Calculated properties

A molybdenum interstitial in 4H-silicon carbide (4H polytype, charge +1, spin 1/2, about C3v symmetry, nucleus: Mo with 6 Si at 2.19 to 2.57 Å and 6 C at 2.19 to 2.31 Å, part of the defect and with the most spin) was studied in PBEsol on HSE06 geometries (remark: not checked against measurements), where its quadrupole coupling eQVzz/h of ⁹⁵Mo equals -4.12 MHz.